Mg3La3Tl2Ga (P-6, #174) was studied in PBEsol (remark: doubtful: it includes the strain energy of another functional's geometry), where its ΔH_mix relative to MgLaTl (P-62m) and MgLaGa (P-62m) equals -0.908 meV/atom.